Computed values

According to r²SCAN+rVV10, OH/H-terminated GaN(101̄0) (OH on every top Ga, H on every top N) with 4.1 OH nm⁻² exchanged for Br (in-plane supercell area: 0.99 nm2) has a mean Bader charge (added Br bonded to 1 Ga) of -0.55 e and a mean Br-Ga bond length (added Br bonded to 1 Ga) of 2.318 Å.